Calculated properties

Iron-site copper (CuFe) in FeRhNi₂ (P4/mmm) (25% Cu) was studied in DFT-LDA, where its average DOS within approximately ±0.4 eV of the Fermi level equals 1.315 states/eV per atom, its spin polarization near the Fermi level equals -4.64 %, its total spin moment per cell equals 13.48 μ_B and its highest spin moment of any atom equals 2.603 μ_B.